1. ZrNbMo2Ge2 in Pmn21, orthorhombic: DFT-HSE06 density of states within about 0.4 eV of the Fermi energy 0.470 states/eV per atom
2. Pd4Ag2AlGa in Pmmm, orthorhombic, m/n superlattice, m = 1, n = 1: DFT-HSE06 density of states within about 0.4 eV of the Fermi energy 0.245 states/eV per atom
3. RuIn2 in P4/mmm: DFT (LDA) density of states within about 0.4 eV of the Fermi energy 0.484 states/eV per atom
4. CdHgAs2P2 in C222, 2 + 2 superlattice: DFT-PBEsol density of states within about 0.4 eV of the Fermi energy 0.080 states/eV per atom
5. YRh in P63/mmc, hexagonal: DFT-PBEsol density of states within about 0.4 eV of the Fermi energy 0.424 states/eV per atom
6. Ca2Pd2In in Immm, orthorhombic: DFT-r2SCAN density of states within about 0.4 eV of the Fermi energy 0.514 states/eV per atom
7. Ba2Zn4Si3Ge in Amm2, orthorhombic: DFT-PBEsol density of states within about 0.4 eV of the Fermi energy 0.194 states/eV per atom
8. V3Mo3Sn2 in R-3, rhombohedral, m/n superlattice, m = 2, n = 2: HLE17 density of states within about 0.4 eV of the Fermi energy 0.751 states/eV per atom
9. Zr2WAu in P4/mmm: DFT-PBEsol density of states within about 0.4 eV of the Fermi energy 0.793 states/eV per atom
10. PtPdSi in P4/nmm: DFT-PBEsol density of states within about 0.4 eV of the Fermi energy 0.228 states/eV per atom
11. Y2Fe2In in Cmmm: WC density of states within about 0.4 eV of the Fermi energy 0.951 states/eV per atom
12. Sn6TeSe in Pmm2, 2 + 2 superlattice: DFT-PBEsol (remark: doubtful: differences from other cells or methods may come from unequal k-meshes, smearings or other settings) density of states within about 0.4 eV of the Fermi energy 0.414 states/eV per atom
13. InIr5 in P-3m1, trigonal: DFT-r2SCAN density of states within about 0.4 eV of the Fermi energy 0.859 states/eV per atom
14. Ti2CrCo in P4/mmm, tetragonal: DFT-HSE06 density of states within about 0.4 eV of the Fermi energy 0.623 states/eV per atom
15. ordered Ta0.5Nb0.5N in Pmma, orthorhombic, m/n superlattice, m = 1, n = 1: rev-vdW-DF2 density of states within about 0.4 eV of the Fermi energy 0.192 states/eV per atom
16. TlInSn2Bi2 in Pm, monoclinic, m/n superlattice, m = 2, n = 2: mBEEF density of states within about 0.4 eV of the Fermi energy 0.504 states/eV per atom
17. CoAuCuIn in P42/mmc: mBEEF (remark: not the ground state; doubtful) density of states within about 0.4 eV of the Fermi energy 0.719 states/eV per atom
18. HfTiO in P2/c, monoclinic, m/n superlattice, m = 2, n = 2: BEEF-vdW density of states within about 0.4 eV of the Fermi energy 0.361 states/eV per atom
19. Au3InBiSb in Cmmm, orthorhombic, m/n superlattice, m = 1, n = 1: DFT-PBEsol density of states within about 0.4 eV of the Fermi energy 0.459 states/eV per atom
20. MnCo3Ga4 in P4/mmm, tetragonal: DFT (LDA) density of states within about 0.4 eV of the Fermi energy 0.598 states/eV per atom, spin polarization P close to the Fermi level -12.69 %, max. atomic spin moment m_s 1.927 Bohr magnetons, magneto-crystalline anisotropy energy per atom (positive values indicate an easy axis) 0.064 meV atom⁻¹, uniaxial magnetocrystalline anisotropy constant K_u (positive for easy axis) 0.886 MJ/m³, orbital part of the moment on the most strongly magnetic element 0.049 Bohr magnetons
21. HfNbCS in P-6m2: vdW-DF-cx density of states within about 0.4 eV of the Fermi energy 0.341 states/eV per atom
22. Li4Ag in I4/m, tetragonal: WC density of states within about 0.4 eV of the Fermi energy 0.370 states/eV per atom
23. Ti2WAl2Ga in C2/m, monoclinic: rSCAN density of states within about 0.4 eV of the Fermi energy 0.635 states/eV per atom
24. MgCd2Al in Cmcm: DFT-PBEsol (remark: doubtful: the k-mesh, or the interpolation on it, may be too coarse) density of states within about 0.4 eV of the Fermi energy 0.343 states/eV per atom